DFT results

compound, system, method, remark, result
"hydroxylated bixbyite Y2O3(111), with 3.1 bridging OH per nm²", "C atom (in CHO2; bonded to H and 2 O) of reacted HCOOH (split into CHO2 (on Y) and H (on O)), coverage 0.52 per nm²", HSE06 ΔSCF on r2SCAN+rVV10 geometries, "not checked against measurements; other products may be lower; less sure, as electrons probably drifted into a level that the hole pulls down", C 1s core-level shift relative to C bonded to H and 2 O in gas-phase HCOOH -2.89 eV
diamond(111) face saturated with one H per topmost C atom, "C atom (in C3H9Si; bonded to 3 H and Si; one of 3 alike) of the adsorbed product of the step C-H* + SiMe3(NMe2) → C-SiMe3* + HNMe2, at a coverage of 1.14/nm²", PBEsol ΔSCF on r2SCAN+rVV10 geometries, not checked against measurements; the product may have lower forms, C 1s core-level shift relative to C bonded to 3 H and one Si in gas-phase SiMe3(NMe2) -1.33 eV
Si(100)-(2×1) slab with one OH at the same end of every dimer in a row and one H at the opposite end, "C atom (in a molecule with no bond to the surface; bonded to 3 H and S) of intact adsorbed MeSO3H, at a coverage of 0.85/nm²", PBEsol ΔSCF on r2SCAN+rVV10 geometries, "not checked against measurements; the surface is metastable, as it has a lower form; at best metastable, as a reacted form is lower", C 1s BE shift relative to C coordinated to 3 H and one S in methanesulfonic acid (MSA) vapor -1.15 eV
clean Ge(100)-p(2×2) with buckled dimers, "C atom (bonded to 3 H and C; 3.1 Å above the adsorbate-free surface's top heavy atom) of intact adsorbed AlEt3, at a coverage of 0.78/nm²", PBEsol ΔSCF on r2SCAN+rVV10 geometries, "not checked against measurements; at best metastable, as a reacted form is lower", C 1s core-level shift with respect to C bound to 3 H and one C in gas-phase triethylaluminum -1.52 eV